formula; space group; case; functional; EA [eV]
WSrBa₂O₆; C2/m, #12; (111̄)-oriented surface, O termination above SrWO₂, from the bulk band edges; HSE06; 1.88